crystal	case	theory	remark	change in adsorption energy relative to the clean surface (positive = weaker binding) [eV]
RuO4 adsorbed on Ru(0001) precovered with 5.9 NH per nm²	1.02 nm² cell	r²SCAN+rVV10//rev-vdW-DF2	the same calculation in rev-vdW-DF2 missed its lab check on clean surfaces; an adsorbed state may be short-lived; it may split as it lands; a ligand has nearly left the adsorbed molecule	0.68
SiH3 on (CH3)3CN-precovered Mo(110) (1.7 (CH3)3CN/nm²)	1.75 nm² cell	rev-vdW-DF2	this method missed its lab check on clean surfaces; an adsorbed state may be short-lived; the clean surface's cell may differ in width	-0.08